HSE06@PBE gives an ultrathin sheet of delta-gallium selenide (layer count 1) an EA of 3.3 eV. Experimentally, GaSe (phase not stated) has an electron affinity of 3.35 eV. PBE+D3 predicts that the neutral nitrogen self-interstitial (N(i)) in ordered Ge0.5Si2.5N4 (space group I-4) (28-site supercell) has a total spin moment per cell of 1 μ_B and a largest local magnetic moment (spin contribution) of 0.278 μ_B. SCAN predicts that HfZr3S8 (space group Pm) has a computed largest energy gap near the Fermi level of 1.304 eV and a computed HOMO-LUMO energy gap ΔEHL of 1.304 eV. r²SCAN+rVV10 predicts that an ultrathin sheet of lead bromide (space group P3m1) (layer count 1) has an EA of 4.1 eV. PBE+D3(BJ) gives neutral arsenic on the phosphorus site (As(P)) in ordered InP0.5As0.5 (space group P3m1) (36-atom supercell, referenced to the pure elements) (remark: doubtful: it includes the strain energy of another functional's geometry) an E_form of 0.0 eV. PBE predicts that Hf4PtCd (space group C2/m) has a ΔEf of -0.4 eV/atom. PBE predicts that NaAgP4Bi2Se12 (space group P1) (remark: doubtful: the cell and its end members may not have kept one structure) has an excess enthalpy over a mechanical mixture of P21 NaP2BiSe6 and P21 AgP2BiSe6 of 1.384 meV per atom. PBEsol gives the (10-10) surface of TiNbC2 (space group R-3m) (5.4 Å film) a work function φ of 4.1 eV. mBJ gives Mg6ZnCdS8 (space group P-1) (remark: doubtful) a harmonic mean of the directional hole effective masses of 0.833 m0. PBE predicts that Zn2SnSiN4 (space group Pc) has a harmonic mean of the directional hole effective masses of 0.925 m0. PBE gives the (010) surface of Ni2GeSi (space group Pmc21) (17.2 Å film) an average nearest-neighbor distance of 2.309 angstrom, a film thickness (nucleus to nucleus) of 15.73 angstrom and a closest atom–atom distance of 2.232 angstrom. r²SCAN0+D4 predicts that an InGa2Al2Sb5(11-20) slab (space group R3m) (6.6 Å thick layer) (remark: doubtful: the step to a band edge, which was taken from another method's bands, may not hold here) has a computed direct band gap of 1.486 eV. PET-MAD-S 1.6 (machine-learned potential) gives a GeSi2C2Sn(11-20) slab (space group P3m1) (3.5 Å thick layer) a surface energy σ of 0.9 J/m^2. MACE-MPA-0 (machine-learned potential) gives PdPtSbBi (space group P3m1) a C44 of 25.08 GPa, a Poisson's ratio (Hill) of 0.381, a polycrystalline longitudinal elastic wave velocity vl of 3.429 km s⁻¹, a polycrystalline transverse sound velocity of 1.504 km s⁻¹ and a Debye temperature from elastic constants of 179.4 K. PBEsol gives LaSi2TaO8 (space group I-4m2) an average volume per atom of 12 Å³/atom. HSE06@PBE gives an ultrathin sheet of YBiTe3 (space group R3m) (2 layers thick) a computed direct band gap of 0.863 eV.